Calculated properties

a shorted capacitor of tetragonal (P4mm) BaTiO3 (001) between Pt(001) electrodes, 21 cation planes thick, ending in BaO, fcc Pt strained to fit the film, abrupt single-domain model
functional: PBEsol with a finer k-mesh on r2SCAN+rVV10 geometries
remark: the same calculation in r2SCAN+rVV10 missed its lab check; includes any change in the interface's bonding
n-type Schottky barrier for P away from the electrode relative to P toward it: -0.45 eV

ferroelectric Pca2_1 Hf0.5Zr0.5O2(001) film sandwiched between Ti-terminated TiN(111) electrodes under short-circuit conditions, 8 cation planes thick, ordered alloy, rock-salt TiN strained to fit the film, abrupt single-domain model, polarization counted from cubic fluorite, with 1/2 F added for each outermost cation at its top interface, at the top electrode
functional: PBEsol with a finer k-mesh on r2SCAN+rVV10 geometries
remark: the same calculation in r2SCAN+rVV10 missed its lab check; sensitive to spin; includes any change in the interface's bonding
n-type Schottky barrier for P away from the electrode relative to P toward it: -0.18 eV

(001)-oriented polar orthorhombic Hf0.5Zr0.5O2 (space group Pca2_1) between short-circuited (110)-oriented tungsten electrodes, 8 cation planes thick, ordered alloy, bcc W strained to fit the film, abrupt single-domain model, polarization counted from cubic fluorite, with 1/2 O removed and 1/2 F added for each outermost cation at its top interface, at the bottom electrode
functional: r2SCAN+rVV10
remark: this method missed its lab check; includes any change in the interface's bonding
n-type Schottky barrier for P away from the electrode relative to P toward it: -0.25 eV
electron barrier change ΔΦn upon switching, scaled to the thick-film limit (polarization away from the electrode minus toward it): -0.23 eV
effective electrode screening length (λ_eff): -0.018 Å

(001)-oriented polar orthorhombic Hf0.5Zr0.5O2 (space group Pca2_1) between short-circuited (110)-oriented molybdenum electrodes, 8 cation planes thick, ordered alloy, bcc Mo strained to fit the film, abrupt single-domain model, polarization counted from cubic fluorite, with 1/2 O removed for each outermost cation at its top interface, at the top electrode
functional: RPBE on r2SCAN+rVV10 geometries
remark: the same calculation in r2SCAN+rVV10 missed its lab check; includes any change in the interface's bonding
n-type Schottky barrier for P away from the electrode relative to P toward it: 0.47 eV

a shorted capacitor of tetragonal (P4mm) PbTiO3 (001) between SrO-ended SrRuO3(001) electrodes, 21 cation planes thick, ending in TiO2, cubic perovskite SrRuO3 strained to fit the film, abrupt single-domain model
functional: r2SCAN+rVV10
remark: this method missed its lab check; sensitive to spin; carriers spilled into the film in r2SCAN+rVV10, so barriers and fields reflect a pinned band edge, not the interface; includes any change in the interface's bonding
n-type Schottky barrier for P away from the electrode relative to P toward it: 1.77 eV
electron barrier change ΔΦn upon switching, scaled to the thick-film limit (polarization away from the electrode minus toward it): 3.21 eV
effective electrode screening length (λ_eff): 0.155 Å

ferroelectric Pca2_1 Hf0.5Zr0.5O2(001) film sandwiched between B-terminated ZrB2(0001) electrodes under short-circuit conditions, single-domain ordered-alloy film of 8 cation layers, abrupt interfaces, AlB2-type ZrB2 coherently strained to the film, cubic fluorite as the polarization reference
functional: RPBE on r2SCAN+rVV10 geometries
remark: the same calculation in r2SCAN+rVV10 missed its lab check; includes any change in the interface's bonding
n-type Schottky barrier for P away from the electrode relative to P toward it: -0.37 eV

(001)-oriented tetragonal BaTiO3 film (P4mm) sandwiched between shorted oxygen-terminated RuO2(110) electrodes, 11 cation planes thick, ending in BaO, rutile RuO2 strained to fit the film, single domain
functional: PBEsol with a finer k-mesh on r2SCAN+rVV10 geometries
remark: the same calculation in r2SCAN+rVV10 missed its lab check; an interface reacted; sensitive to spin; includes any change in the interface's bonding
n-type Schottky barrier for P away from the electrode relative to P toward it: 0.07 eV

a shorted capacitor of wurtzite Al0.67Sc0.33N (0001) between Al(111) electrodes, 8 cation planes thick, ordered alloy with zigzag chains of the rarer cation, fcc Al strained to fit the film, abrupt single-domain model, with 1 N added for each outermost cation at its top interface, at the top electrode
functional: RPBE on r2SCAN+rVV10 geometries
remark: the same calculation in r2SCAN+rVV10 missed its lab check; an electrode reconstructed; a band edge is near the Fermi level in r2SCAN+rVV10, so carriers may spill into the film; includes any change in the interface's bonding
n-type Schottky barrier for P away from the electrode relative to P toward it: 1.38 eV